Calculated properties

Pd2Ti4La [P4/nmm, No. 129] | a learned potential, harmonic, on a structure that the potential relaxed and DFT didn't | lowest optical phonon at Γ (negative if imaginary) by a learned potential: 49 cm⁻¹ | highest phonon at Γ without the LO shift by a learned potential: 296 cm⁻¹ | lowest phonon among the waves that double the cell (negative if imaginary) by a learned potential: 17 cm⁻¹ | most imaginary phonon (negative, or 0 if there is none) by a learned potential: 0 cm⁻¹ | top of the phonon spectrum by a learned potential: 304 cm⁻¹ | mean phonon frequency by a learned potential: 165 cm⁻¹
YMnO5B [C2/m, No. 12] | PET-OMat, harmonic, on a structure that the potential relaxed and DFT didn't | lowest optical phonon at Γ (negative if imaginary) by a learned potential: -4 cm⁻¹ | highest phonon at Γ without the LO shift by a learned potential: 1234 cm⁻¹ | lowest phonon among the waves that double the cell (negative if imaginary) by a learned potential: 42 cm⁻¹ | top of the phonon spectrum by a learned potential: 1294 cm⁻¹
Zn2OCN2 [Pmn21, No. 31] | PET-MAD, harmonic, on a structure that the potential relaxed and DFT didn't | lowest optical phonon at Γ (negative if imaginary) by a learned potential: 65 cm⁻¹ | highest phonon at Γ without the LO shift by a learned potential: 2172 cm⁻¹ | lowest phonon among the waves that double the cell (negative if imaginary) by a learned potential: 39 cm⁻¹ | most imaginary phonon (negative, or 0 if there is none) by a learned potential: 0 cm⁻¹ | top of the phonon spectrum by a learned potential: 2252 cm⁻¹ | mean phonon frequency by a learned potential: 480 cm⁻¹
Au3YS3 [P2/c, No. 13] | PET-MAD, harmonic, on a structure that the potential relaxed and DFT didn't | lowest optical phonon at Γ (negative if imaginary) by a learned potential: 12 cm⁻¹ | highest phonon at Γ without the LO shift by a learned potential: 397 cm⁻¹ | lowest phonon among the waves that double the cell (negative if imaginary) by a learned potential: 7 cm⁻¹ | most imaginary phonon (negative, or 0 if there is none) by a learned potential: 0 cm⁻¹ | top of the phonon spectrum by a learned potential: 398 cm⁻¹ | mean phonon frequency by a learned potential: 169 cm⁻¹
TiZn4O5 [Cmc21, No. 36] | PET-MAD, harmonic, on a structure that the potential relaxed and DFT didn't | lowest optical phonon at Γ (negative if imaginary) by a learned potential: -100 cm⁻¹ | highest phonon at Γ without the LO shift by a learned potential: 726 cm⁻¹ | lowest phonon among the waves that double the cell (negative if imaginary) by a learned potential: -100 cm⁻¹ | most imaginary phonon (negative, or 0 if there is none) by a learned potential: -100 cm⁻¹ | top of the phonon spectrum by a learned potential: 751 cm⁻¹
Au2Mn2Te [P4/nmm, No. 129] | PET-OMat, harmonic, on a structure that the potential relaxed and DFT didn't | lowest optical phonon at Γ (negative if imaginary) by a learned potential: -7 cm⁻¹ | highest phonon at Γ without the LO shift by a learned potential: 204 cm⁻¹ | lowest phonon among the waves that double the cell (negative if imaginary) by a learned potential: -7 cm⁻¹ | top of the phonon spectrum by a learned potential: 212 cm⁻¹
RuBi2O7 [Cmcm, No. 63] | PET-MAD, harmonic, on a structure that the potential relaxed and DFT didn't | lowest optical phonon at Γ (negative if imaginary) by a learned potential: 53 cm⁻¹ | highest phonon at Γ without the LO shift by a learned potential: 987 cm⁻¹ | lowest phonon among the waves that double the cell (negative if imaginary) by a learned potential: 16 cm⁻¹ | most imaginary phonon (negative, or 0 if there is none) by a learned potential: 0 cm⁻¹ | top of the phonon spectrum by a learned potential: 987 cm⁻¹ | mean phonon frequency by a learned potential: 321 cm⁻¹
CoYB2O6 [P212121, No. 19] | PET-MAD, harmonic, on a structure that the potential relaxed and DFT didn't | lowest optical phonon at Γ (negative if imaginary) by a learned potential: 95 cm⁻¹ | highest phonon at Γ without the LO shift by a learned potential: 1092 cm⁻¹ | lowest phonon among the waves that double the cell (negative if imaginary) by a learned potential: 58 cm⁻¹ | most imaginary phonon (negative, or 0 if there is none) by a learned potential: 0 cm⁻¹ | top of the phonon spectrum by a learned potential: 1172 cm⁻¹ | mean phonon frequency by a learned potential: 544 cm⁻¹
MnRhZrO5 [P21/c] | PET-OMat, harmonic, on a structure that the potential relaxed and DFT didn't | lowest optical phonon at Γ (negative if imaginary) by a learned potential: -199 cm⁻¹ | highest phonon at Γ without the LO shift by a learned potential: 760 cm⁻¹ | lowest phonon among the waves that double the cell (negative if imaginary) by a learned potential: -199 cm⁻¹ | most imaginary phonon (negative, or 0 if there is none) by a learned potential: -199 cm⁻¹ | top of the phonon spectrum by a learned potential: 760 cm⁻¹
Ga5ScAs [Pmmm, No. 47] | PET-MAD, harmonic, on a structure that the potential relaxed and DFT didn't | lowest optical phonon at Γ (negative if imaginary) by a learned potential: -13 cm⁻¹ | highest phonon at Γ without the LO shift by a learned potential: 271 cm⁻¹ | lowest phonon among the waves that double the cell (negative if imaginary) by a learned potential: -13 cm⁻¹ | most imaginary phonon (negative, or 0 if there is none) by a learned potential: -13 cm⁻¹ | top of the phonon spectrum by a learned potential: 271 cm⁻¹
ScSb3S6 [Cmc21, No. 36] | PET-MAD, harmonic, on a structure that the potential relaxed and DFT didn't | lowest optical phonon at Γ (negative if imaginary) by a learned potential: 26 cm⁻¹ | highest phonon at Γ without the LO shift by a learned potential: 341 cm⁻¹ | lowest phonon among the waves that double the cell (negative if imaginary) by a learned potential: -23 cm⁻¹ | most imaginary phonon (negative, or 0 if there is none) by a learned potential: -23 cm⁻¹ | top of the phonon spectrum by a learned potential: 354 cm⁻¹
CuCoB2O5 [P-1] | PET-OMat, harmonic, on a structure that the potential relaxed and DFT didn't | lowest optical phonon at Γ (negative if imaginary) by a learned potential: 51 cm⁻¹ | highest phonon at Γ without the LO shift by a learned potential: 1392 cm⁻¹ | lowest phonon among the waves that double the cell (negative if imaginary) by a learned potential: 23 cm⁻¹ | most imaginary phonon (negative, or 0 if there is none) by a learned potential: 0 cm⁻¹ | top of the phonon spectrum by a learned potential: 1462 cm⁻¹ | mean phonon frequency by a learned potential: 504 cm⁻¹
Nb3N4 [Cmcm] | PET-MAD, harmonic, on a structure that the potential relaxed and DFT didn't | lowest optical phonon at Γ (negative if imaginary) by a learned potential: 67 cm⁻¹ | highest phonon at Γ without the LO shift by a learned potential: 689 cm⁻¹ | lowest phonon among the waves that double the cell (negative if imaginary) by a learned potential: 36 cm⁻¹ | most imaginary phonon (negative, or 0 if there is none) by a learned potential: 0 cm⁻¹ | top of the phonon spectrum by a learned potential: 691 cm⁻¹ | mean phonon frequency by a learned potential: 374 cm⁻¹
Sc2SnO5 [C2/c] | PET-MAD, harmonic, on a structure that the potential relaxed and DFT didn't | lowest optical phonon at Γ (negative if imaginary) by a learned potential: 137 cm⁻¹ | highest phonon at Γ without the LO shift by a learned potential: 708 cm⁻¹ | lowest phonon among the waves that double the cell (negative if imaginary) by a learned potential: 64 cm⁻¹ | most imaginary phonon (negative, or 0 if there is none) by a learned potential: 0 cm⁻¹ | top of the phonon spectrum by a learned potential: 763 cm⁻¹ | mean phonon frequency by a learned potential: 369 cm⁻¹
MoWO5 [P-1, No. 2] | PET-OMat, harmonic, on a structure that the potential relaxed and DFT didn't | lowest optical phonon at Γ (negative if imaginary) by a learned potential: 27 cm⁻¹ | highest phonon at Γ without the LO shift by a learned potential: 994 cm⁻¹ | lowest phonon among the waves that double the cell (negative if imaginary) by a learned potential: 14 cm⁻¹ | most imaginary phonon (negative, or 0 if there is none) by a learned potential: 0 cm⁻¹ | top of the phonon spectrum by a learned potential: 1040 cm⁻¹ | mean phonon frequency by a learned potential: 373 cm⁻¹
Au5La3Si2 [Cm, No. 8] | PET-MAD, harmonic, on a structure that the potential relaxed and DFT didn't | lowest optical phonon at Γ (negative if imaginary) by a learned potential: 30 cm⁻¹ | highest phonon at Γ without the LO shift by a learned potential: 307 cm⁻¹ | lowest phonon among the waves that double the cell (negative if imaginary) by a learned potential: 16 cm⁻¹ | most imaginary phonon (negative, or 0 if there is none) by a learned potential: 0 cm⁻¹ | top of the phonon spectrum by a learned potential: 309 cm⁻¹ | mean phonon frequency by a learned potential: 114 cm⁻¹